Calculated properties

orthorhombic dialuminum trisulfide (Al2S3) in Imm2
functional: DD-RSH-CAM
calculated band gap: 3.81 eV
experiment: Al2S3 (wurtzite): band gap 4.1 eV (298 K)